{"formula": "In₂GaAl₂N₅", "sg": "Cm, no. 8", "xc": "r2SCAN+rVV10", "remark": "doubtful: it includes the strain energy of another functional's geometry", "enthalpy of mixing ΔH_mix from the Cm end members Ga₃Al₂N₅ and In₃Al₂N₅ [meV atom⁻¹]": 10.23}